DFT results

CuAu-I ordered InGaAs2 (P-4m2), Si on Ga's site next to a vacancy of As, In and Ga in alternate (001) planes (the real alloy is mostly random), charge 0, atom: As with 1 Si at 2.47 Å, 1 Ga at 2.49 Å and 2 In at 2.63 to 2.64 Å, 2.5 Å from the defect by PBEsol ΔSCF on r2SCAN geometries (remark: such values missed their lab check; one k-point can split like atoms by about 0.3 eV) → As 3d BE shift vs. pristine crystal 0.05 eV
zinc-blende GaAs (F-43m), N on As's site next to Zn on Ga's site, charge -1, atom: As with 3 Ga at 2.43 to 2.46 Å and 1 Zn at 2.51 Å, 2.5 Å from the defect by r2SCAN ΔSCF (remark: such values missed their lab check; one k-point can split like atoms by about 0.3 eV) → As 3d BE shift vs. pristine crystal -0.53 eV, initial-state contribution to the As 3d core-level shift relative to the perfect crystal -0.54 eV, core-hole screening component of the arsenic 3d XPS chemical shift vs. the defect-free crystal 0.01 eV
cubic BAs (F-43m, no. 216), Si–H defect pair (Si_{B}–H_{i}), charge 0, atom: As with 3 B at 2.07 Å and 1 Si at 2.43 Å, 2.4 Å from the defect by r2SCAN ΔSCF (remark: such values missed their lab check; one k-point can split like atoms by about 0.3 eV) → As 3d BE shift vs. pristine crystal -0.36 eV, initial-state contribution to the As 3d core-level shift relative to the perfect crystal -0.26 eV, core-hole screening component of the arsenic 3d XPS chemical shift vs. the defect-free crystal -0.10 eV